Calculated properties

r2SCAN+rVV10 gives KTl4I5 (#71) an isochoric specific heat at 298 K of 0.166 J/(g K).